{"compound": "clean W(110)", "system": "reaction C4H11Si* → C4H9* + H2Si* at a full inhibitor layer of butylsilane (bound by SiH3(nBu) → SiC4H11* + ½ H2; 4.7 per nm²), surface cell area 1.48 nm²", "method": "r2SCAN+rVV10", "d_TS(Si–C) of the bond cleaved in the reaction [Å]": 2.49, "lower bound on the imaginary frequency of the transition state [1/cm]": 217, "ΔE_ZPE‡ [eV]": -0.07}